Within DFT-r2SCAN, MgZr3N in Pm-3m (species: Al, start: crystal) (remark: the crystal is unstable) is found to have an energy liberated by reaction with solid Al of 1.46 eV per Al atom. Within DFT-r2SCAN, hexagonal ScNi6In6 in P6/mmm (remark: the crystal is unstable) is found to have an energy liberated by reaction with solid Al of 1.55 eV per Al atom. Within DFT-r2SCAN, Ti2Ta2AlC3 MAX phase (remark: the crystal is unstable) is found to have an energy liberated by reaction with solid Al of 0.41 eV per Al atom. Within DFT-r2SCAN, monoclinic Ti14Sn2O3 in C2/m (remark: the crystal is unstable) is found to have an energy liberated by reaction with solid Al of 1.13 eV per Al atom. Within DFT-r2SCAN, rhombohedral Sc2B2O in R-3m (species: Al, start: crystal) is found to have an energy liberated by reaction with solid Al of 0.45 eV per Al atom and a relative mass increase Δm/m0 for the first Al uptake step of 14.1 %. Within DFT-r2SCAN, trigonal Ti7SnO in P3m1 (remark: the crystal is unstable) is found to have an energy liberated by reaction with solid Al of 2.30 eV per Al atom. Within DFT-r2SCAN, beta-carborundum is found to have an energy liberated by reaction with solid Al of 0.00 eV per Al atom and a relative mass increase Δm/m0 for the first Al uptake step of 0.0 %.